Simulation summary

Q: What does r2SCAN meta-GGA give for Ba2Sr3P3H (C2/m)?
A: The formation energy is -1.17 eV per atom.

Q: What does r2SCAN+U give for Pd4CuO5 (C2/c)?
A: The formation energy is -0.70 eV per atom.

Task: estimate the r2SCAN+U result for VSrF5 (P21/c).
Answer: formation energy -3.67 eV per atom

Q: What does r2SCAN meta-GGA give for In2Pt (Fm-3m)?
A: The formation energy is -0.61 eV per atom.

Task: estimate the r2SCAN+rVV10 result for Be2CuNi (Fm-3m).
Answer: formation energy -0.26 eV per atom

Task: estimate the r2SCAN+rVV10 result for NiAs-type MgTe (P63/mmc).
Answer: formation energy -1.00 eV per atom
In experiments on MgTe (wurtzite, P63mc), the formation enthalpy is -209.2 kJ/mol (298 K).

Task: estimate the HSEsol result for wurtzite CdSe.
Answer: formation energy -0.73 eV per atom
In the lab, it shows a formation enthalpy of -0.7068 eV/atom (α, 298.15 K, emf).

Q: What does r2SCAN meta-GGA give for Ga13Sb8P5 (I-4)?
A: The formation energy is -0.30 eV per atom.

Task: estimate the r2SCAN meta-GGA result for Nb6Ta2B (Cmcm).
Answer: formation energy -0.19 eV per atom

Task: estimate the r2SCAN meta-GGA result for BaDy2O4 (Pnma).
Answer: formation energy -3.61 eV per atom

Q: What does HSE06 hybrid DFT give for Al3BN4 (Pmn21)?
A: The formation energy is -1.30 eV per atom.

Task: estimate the r2SCAN+rVV10 result for AlZnNOF6 (C2/m).
Answer: formation energy -2.50 eV per atom

Task: estimate the r2SCAN meta-GGA result for AlTc2Sc4Si (P4/mmm).
Answer: formation energy -0.45 eV per atom

Task: estimate the r2SCAN+rVV10 result for GaInMgTe2Se2 (R3m).
Answer: formation energy -0.78 eV per atom

Task: estimate the r2SCAN meta-GGA result for AlRh4Mg3 (R-3m).
Answer: formation energy -0.68 eV per atom

Q: What does optB86b-vdW give for Mo3S3Br (R-3)?
A: The formation energy is -0.75 eV per atom.

Task: estimate the HSE06+D3 result for TiHgK2O4 (Pnma).
Answer: formation energy -1.89 eV per atom

Task: estimate the r2SCAN meta-GGA result for PbRa3O (R-3).
Answer: formation energy -1.14 eV per atom

Task: estimate the r2SCAN meta-GGA result for NiZr2As2 (P63/mmc).
Answer: formation energy -1.15 eV per atom

Q: What does r2SCAN meta-GGA give for Nb5TcGe4 (P4/m)?
A: The formation energy is -0.41 eV per atom.

Q: What does r2SCAN meta-GGA give for AlGaCs4Sb2Te2 (C2)?
A: The formation energy is -0.82 eV per atom.

Q: What does r2SCAN meta-GGA give for Mo2LuKO8 (Pbcn)?
A: The formation energy is -2.62 eV per atom.

Task: estimate the r2SCAN meta-GGA result for V2AlO6 (P42/mnm).
Answer: formation energy -2.72 eV per atom

Q: What does optB86b-vdW give for Si(SO4)2 (P-3)?
A: The formation energy is -1.60 eV per atom.

Task: estimate the r2SCANh result for Fe4O5 (Cmcm).
Answer: formation energy -1.65 eV per atom

Q: What does HSE06+D3 give for GaAgP2Se6 (P-31c)?
A: The formation energy is -0.28 eV per atom.

Q: What does r2SCAN meta-GGA give for Al3MgGeN5 (C2221)?
A: The formation energy is -1.23 eV per atom.

Q: What does r2SCAN+rVV10 give for Zn4SbPI2 (I-42m)?
A: The formation energy is -0.31 eV per atom.

Task: estimate the r2SCAN meta-GGA result for Co3Zr2YSb2Te (P3m1).
Answer: formation energy -0.74 eV per atom

Task: estimate the r2SCAN+U result for WTiMgO6 (P42nm).
Answer: formation energy -2.79 eV per atom

Task: estimate the r2SCAN meta-GGA result for famatinite-type Ga3InN4.
Answer: formation energy -0.46 eV per atom

Task: estimate the revTPSS result for Y3HfInAlSi4 (Pm).
Answer: formation energy -0.73 eV per atom